With DFT-PBEsol, we obtain for Cd substituting for Hg (site 3 of 5) in Hg5ZnTe6 in P3m1 (1 in 15) a substitutional energy of -0.44 eV.

Calculations on In substituting for Ga in Ga2Al2AsSb3 in P-4m2 (1 in 8) with DFT (LDA) (remark: doubtful: it includes the strain energy of another functional's geometry) yield a substitutional energy of 0.14 eV.

With vdW-DF-cx, we obtain for a Te_O center in tetragonal GeO2 (1 in 32) (remark: doubtful: it includes the strain energy of another functional's geometry) a substitutional energy of 8.88 eV.

Calculations on Hg substituting for In in Ba2InSbO6 in Fm-3m (1 in 4) with DFT-PBEsol yield a substitutional energy of 4.86 eV.